Calculated properties

Ag₃CaSr₂ (P4/mmm) by SevenNet-0 (machine-learned potential) => Hill shear modulus 13.24 GPa, Young's modulus E in the Hill approximation 34.73 GPa, elastic stiffness constant C11 47.38 GPa, elastic stiffness constant C12 21.96 GPa, elastic stiffness constant C13 22.01 GPa, elastic stiffness constant C33 49.52 GPa
AuCu₂PdPt (Cm) by EAM (force field) => Hill shear modulus 47.25 GPa, Young's modulus E in the Hill approximation 129.9 GPa, maximum phonon frequency at Γ (simulation cell) 201.6 cm⁻¹, mixing energy relative to Pd₂AuCu₂ and Pt₂AuCu₂ in the C2/m structure 20.91 meV/atom, Poisson's ratio (Hill) 0.375, aggregate compressional wave velocity VP 3.960 km/s
Co₄Ir₂Ni₃ (C2/m) by PET-OMat-S (machine-learned potential) => Hill shear modulus 105.8 GPa, Young's modulus E in the Hill approximation 255.8 GPa, maximum phonon frequency at Γ (simulation cell) 255.5 cm⁻¹, mixing energy relative to Ir₂Ni and Co₂Ni in the P3̄m1 structure 18.04 meV/atom, Poisson's ratio (Hill) 0.209, aggregate compressional wave velocity VP 4.789 km/s
As₃SY₄ (Cmmm) by PET-OMAD-S (machine-learned potential) => Hill shear modulus 50.33 GPa, Young's modulus E in the Hill approximation 125.1 GPa, maximum phonon frequency at Γ (simulation cell) 246.9 cm⁻¹, Poisson's ratio (Hill) 0.243, aggregate compressional wave velocity VP 5.164 km/s, vt (polycrystal) 3.010 km/s
AlGa₅N₆ (Cmmm) by DFT-PBEsol => Hill shear modulus 163.1 GPa, Young's modulus E in the Hill approximation 398.2 GPa, Poisson's ratio (Hill) 0.221, aggregate compressional wave velocity VP 8.123 km/s, vt (polycrystal) 4.862 km/s
Sr₂Zn (I4/mcm) by PET-MAD-S 1.6 (machine-learned potential) => Hill shear modulus 8.21 GPa, Young's modulus E in the Hill approximation 20.58 GPa, elastic stiffness constant C11 25.86 GPa, elastic stiffness constant C12 9.53 GPa, elastic stiffness constant C13 5.83 GPa, elastic stiffness constant C33 31.12 GPa
KO₄Pd₂Rb₃ (Cm) by SevenNet-l3i5+D3(BJ) (machine-learned potential) => Hill shear modulus 21.65 GPa, Young's modulus E in the Hill approximation 57.33 GPa, maximum phonon frequency at Γ (simulation cell) 481.9 cm⁻¹, mixing energy relative to Rb₂PdO₂ and K₂PdO₂ in the Immm structure 4.664 meV/atom, Poisson's ratio (Hill) 0.324, aggregate compressional wave velocity VP 3.949 km/s
AlGa₅N₂P₄ (P3m1) by PET-OMat-S (machine-learned potential) => Hill shear modulus 50.07 GPa, Young's modulus E in the Hill approximation 126.3 GPa, elastic stiffness constant C11 150.8 GPa, elastic stiffness constant C12 53.94 GPa, elastic stiffness constant C13 46.55 GPa, elastic stiffness constant C33 201.7 GPa
CuFeI₄ (I4̄) by MACE-MPA-0 (machine-learned potential) (remark: not the ground state) => Hill shear modulus 4.54 GPa, Young's modulus E in the Hill approximation 10.40 GPa, elastic stiffness constant C11 8.43 GPa, elastic stiffness constant C12 0.52 GPa, elastic stiffness constant C13 4.16 GPa, elastic stiffness constant C33 13.36 GPa
AgNiScSn (F4̄3m) by PET-OMat-S (machine-learned potential) => Hill shear modulus 26.29 GPa, Young's modulus E in the Hill approximation 72.82 GPa, elastic stiffness constant C11 116.7 GPa, elastic stiffness constant C12 99.78 GPa, elastic stiffness constant C44 53.60 GPa, Poisson's ratio (Hill) 0.385
Ra4SrO5 (I4/m) by PET-MAD-S 1.6 (machine-learned potential) => Hill shear modulus 22.19 GPa, Young's modulus E in the Hill approximation 59.51 GPa, elastic stiffness constant C11 91.13 GPa, elastic stiffness constant C12 49.02 GPa, elastic stiffness constant C13 45.00 GPa, elastic stiffness constant C33 102.4 GPa
AlLiS₄Sn (I4̄) by SevenNet-l3i5 (machine-learned potential) => Hill shear modulus 14.27 GPa, Young's modulus E in the Hill approximation 35.91 GPa, elastic stiffness constant C11 35.06 GPa, elastic stiffness constant C12 12.55 GPa, elastic stiffness constant C13 23.29 GPa, elastic stiffness constant C33 42.84 GPa
Mo₉NbW₂ (Immm) by PET-OMAD-S (machine-learned potential) => Hill shear modulus 93.75 GPa, Young's modulus E in the Hill approximation 250.7 GPa, maximum phonon frequency at Γ (simulation cell) 256.8 cm⁻¹, mixing energy relative to NbMo₃ and WMo₃ in the Immm structure -3.495 meV/atom, Poisson's ratio (Hill) 0.337, aggregate compressional wave velocity VP 5.691 km/s
La2CuSi (Pmmm) by MACE-MPA-0 (machine-learned potential) (remark: doubtful: it relaxed to a cell whose proportions differ from the given one's by over 8%) => Hill shear modulus 7.44 GPa, Young's modulus E in the Hill approximation 21.19 GPa, Poisson's ratio (Hill) 0.425, aggregate compressional wave velocity VP 3.040 km/s, vt (polycrystal) 1.100 km/s, Debye characteristic temperature from elastic data 127.3 K
La₅O₉Y (P31m) by SevenNet-0 (machine-learned potential) => Hill shear modulus 28.78 GPa, Young's modulus E in the Hill approximation 79.15 GPa, elastic stiffness constant C11 171.1 GPa, elastic stiffness constant C12 108.3 GPa, elastic stiffness constant C13 73.48 GPa, elastic stiffness constant C33 125.9 GPa
FGdTe (P4/nmm) by SevenNet-l3i5+D3(BJ) (machine-learned potential) => Hill shear modulus 31.71 GPa, Young's modulus E in the Hill approximation 84.34 GPa, elastic stiffness constant C11 124.9 GPa, elastic stiffness constant C12 78.56 GPa, elastic stiffness constant C13 66.87 GPa, elastic stiffness constant C33 89.25 GPa